DFT results

Crystal; Case; Functional; Remark; kB T² d ln k/dT for the reaction from the adsorbed state at 400 °C [eV]; log10 of the surface reaction rate constant relative to the adsorbed state, k in s⁻¹, T = 400 °C; Base-10 logarithm of the reverse rate coefficient in s⁻¹ at 400 °C; log10 of the reaction probability at 400 °C
amorphous SiO2 with 4.1 OH/nm²; "reaction O-H* + MoO2Cl2 → O-MoO2Cl* + HCl at a full inhibitor layer of acetic acid (bound by AcOH + OH* → C2H3O2* + H2O; 3.4 per nm²), less one molecule per cell,, 1.45 nm² slab cell, gas phase at 10 Pa"; transition-state theory on optB88-vdW//r²SCAN+rVV10; "not checked against measurements; an unconfirmed saddle; one patch of a glass that a learned potential made; the slab has a lower form; with estimated vibrations"; 0.76; 7.5; 10.2; -3.9